Computed values

Calculations on the titanium iron sulfide TiFeS2 (P-3m1) with vdW-DF2 (remark: doubtful) yield a net magnetic moment of 0.54 μB/atom.

Calculations on the (100) facet of magnesium cobalt oxide MgCo3O4 (C2/m) (9.5 Å film) with DFT (PBEsol) (remark: not the ground state) yield a net magnetic moment of 1.12 μB/atom.

Calculations on the (110) surface of NaFeF3 (Cmcm) (6.0 Å film) with r²SCAN+rVV10 yield a net magnetic moment of 0.80 μB/atom.

Calculations on the (100) facet of FeGeTe4Tl2 (I-42m) (12.3 Å film) with DFT (PBEsol) yield a net magnetic moment of 0.50 μB/atom.

Calculations on a (110) film of PtNi2 (about 8 Å thick ({100} on the underlying cubic axes), with Au for the outermost Pt) with DFT (PBEsol) yield a net magnetic moment of 0.49 μB/atom.

Calculations on the (11-20) facet of Ru-Co-Ni compound RuCoNi (P3m1) (5.2 Å film) with DFT (PBE) yield a net magnetic moment of 0.84 μB/atom.

With DFT (PBE), we obtain for the La-Mn-Co-Sn compound La2MnCoSn2 (P-4m2) a net magnetic moment of 0.77 μB/atom.

With r2SCAN meta-GGA, we obtain for a 2D slab of BrCrS a net magnetic moment of 1.00 μB/atom.

With HSE03, we obtain for ordered CrTa0.5Nb0.5O4 (Imm2) a net magnetic moment of 0.50 μB/atom.

Calculations on the cobalt manganese tungsten phosphide Co2MnWP2 (Pmn21) with DFT (PBE) yield a net magnetic moment of 0.57 μB/atom.

Calculations on a 2D slab of hafnium vanadium sulfide HfVS4 with PW91 yield a net magnetic moment of 0.17 μB/atom.

With DFT-LDA, we obtain for the (0001) facet of iron germanide Fe3Ge (P63/mmc) (8.1 Å film) a net magnetic moment of 1.23 μB/atom.

With rVV10, we obtain for a 2D slab of NiPS4 (C2/m) (1 layer) a net magnetic moment of 0.17 μB/atom.

With DFT-LDA, we obtain for CoNiCu2 (Pmmm) a net magnetic moment of 0.49 μB/atom.

With r²SCAN+rVV10, we obtain for the (001) surface of α-Sr2VO4 (I4/mmm) (12.6 Å film) a net magnetic moment of 0.14 μB/atom.

Calculations on the (001) facet of Mn-Au compound MnAu2 (I4/mmm) (8.7 Å film) with r2SCAN meta-GGA yield a net magnetic moment of 1.52 μB/atom.

With DFT (PBEsol), we obtain for the (110) facet of iridium cobalt cadmium silicide IrCoCdSi (P4mm) (6.0 Å film) a net magnetic moment of 0.16 μB/atom.

Calculations on HfCoNiSi2 (I-4m2) with DFT (PBE) yield a net magnetic moment of 0.15 μB/atom.

Calculations on the (111) facet of L12-ordered Fe3Pt (8.5 Å film) with LDA (VWN) yield a net magnetic moment of 2.05 μB/atom.

With WC, we obtain for the (100) facet of Co-Fe compound CoFe (Cmmm) (5.6 Å film) a net magnetic moment of 2.27 μB/atom.

With DFT (PBE), we obtain for the (001) facet of Co-Cu compound Co2Cu3 (Immm) (6.1 Å film) a net magnetic moment of 0.66 μB/atom.

Calculations on the Co-Pt-Ni compound CoPt2Ni (Cmmm) with DFT (PBEsol) yield a net magnetic moment of 0.82 μB/atom.

With DFT (PBE), we obtain for a thin (110)-oriented layer of vanadium cobalt silicide VCoSi (about 12 Å thick (on the ordered crystal's own axes), with Ga for the outermost Si) a net magnetic moment of 0.19 μB/atom.

With DFT (PBE), we obtain for the (11-20) facet of C4Si3V (P3m1) (7.8 Å film) a net magnetic moment of 0.02 μB/atom.

With DFT (PBEsol), we obtain for Co2PtAl (Pmmm) a net magnetic moment of 0.61 μB/atom.

As measured, Fe (Im-3m) has a saturation moment per atom of 2.2 μB (bcc, 0 K). With DFT (PBEsol), we obtain for bcc Fe (Im-3m) a net magnetic moment of 2.12 μB/atom.

With revPBE, we obtain for the manganese cobalt silicide MnCo3Si4 (R3) a net magnetic moment of 0.22 μB/atom.

Calculations on the (110) facet of Co-Ni compound CoNi (P4/mmm) (6.9 Å film) with LDA (VWN) yield a net magnetic moment of 1.16 μB/atom.

With DFT (PBE), we obtain for a thin (010)-oriented layer of cobalt telluride CoTe2 (about 9 Å thick, with Se for the outermost Te) a net magnetic moment of 0.14 μB/atom.

With WC, we obtain for the (001) facet of Cu-Mn-Sn compound Cu2MnSn (Cmcm) (4.3 Å film) a net magnetic moment of 1.01 μB/atom.

With DFT (PBEsol), we obtain for AlBiO6ScTi (R3) a net magnetic moment of 0.06 μB/atom.

Calculations on the zirconium vanadium nitride Zr3VN4 (Cmmm) with HSE06 hybrid DFT yield a net magnetic moment of 0.23 μB/atom.